Simulation summary

compound  symmetry  system  functional  remark  result
CCCCC* on Al/Cu-terminated θ-CuAl$_{2}$(101)  -  -  optB88-vdW//rev-vdW-DF2  the same calculation in rev-vdW-DF2 missed its lab check; the surface itself rearranges  formation energy ΔE$_{f}$ with respect to gaseous CH$_{4}$ and H$_{2}$ 9.54 eV
reaction Rh(acac)(cod)* → Rh(cod)* + acac* on Rh(211) precovered with 11.2 B per nm²  -  1.78 nm² cell, acac: acetylacetonate, cod: 1,5-cyclooctadiene  rev-vdW-DF2  this method missed its lab check on clean surfaces' barriers; the surface itself rearranges  barrier height from the adsorbed reactant to the transition state 0.35 eV
gas-phase dissociative electron attachment e⁻ + Zr(GeH3)(NMe2)3 → Zr(GeH3)(NMe2)2 + NMe2⁻  -  -  r2SCAN-D4//ωB97X-D3(BJ)  not checked against measurements  E$_{th}$ (thermochemical, 0 K) 3.38 eV
amorphous Ru$_{72}$B$_{28}$ with one Ru atom replaced by V  -  sample mean, one value per site  PBEsol on r2SCAN geometries  the same calculation in r2SCAN missed its lab check; a learned potential made the glass; sites were chosen for an easy hop of the host's atom  relative activation energy for vacancy hopping vs Ru (barrier difference less binding) -0.19 eV
SiO2 on Si(001)  -  Si dangling bond (backed by three Si, a centre of the Pb family) near the interface, 0.9 Å into the Si from interface 1, total charge 0, reaction: Si-H + H′2 → Si-H′ + HH′  hybrid DFT (HSE06)  one path at one site in one model; this method missed its lab check  forward energy barrier 2.66 eV; reverse activation energy 2.52 eV; ΔE = E$_{final}$ − E$_{initial}$ 0.14 eV
beta-trisilicon tetranitride  #176  Ti incorporated on the Si sublattice next to C incorporated on the Si sublattice, charge 0, atom: Ti with 4 N at 1.88 to 1.92 Å, part of the defect  DFT (r2SCAN)  -  QTAIM atomic charge of Ti in the ground state 2.04 e
aniline adsorbed on fluorinated monoclinic ZrO2(001), with 7.5 bridging F per nm²  -  associative (non-dissociative) adsorption at 0.93 nm⁻²  HSE06-D3//r2SCAN+rVV10  not checked against measurements  E$_{ad}$ (negative values indicate attraction to the surface) -1.60 eV
wurtzite zinc(II) oxide  #186  vacancy on the O sublattice next to Cu incorporated on the Zn sublattice, total magnetization (μB): 1 for q = 0, 0 for q = -1  DFT (r2SCAN)  one charge is never the lowest (negative U); such barriers missed their lab check, and real ones can be far lower  ΔE$_{b}$ for electron capture, q = 0 (classical, from potential energy curves along the configuration coordinate) 0.02 eV; Marcus barrier height for electron trapping at the defect with charge 0 0.02 eV; Marcus-theory energy barrier to hole capture, initial charge -1 0.01 eV